Calculated properties

Q: What does r²SCAN give for V_Si near the interface of Si0.5Ge0.5 grown pseudomorphically on Si(001) (z = 3.4 Å into Si, with z = 0 at interface 1) (remark: one site in one model; the defect moves or rebonds away from this site; the same calculation in HSE06 missed its lab check)?
A: The defect transition level (0/-1) above E_V of Si0.5Ge0.5 is 0.02 eV and the defect transition level (-1/-2) above E_V of Si0.5Ge0.5 is 0.16 eV.

Q: What does HSE give for a regular Si-Si bond with added H near the interface of SiO2 on relaxed Si0.5Ge0.5(001) (0.7 Å into the Si0.5Ge0.5 from interface 2) (remark: one site in one model; a metastable level; this method missed its lab check)?
A: The defect transition level (+1/0) above E_V of Si0.5Ge0.5 is 0.56 eV.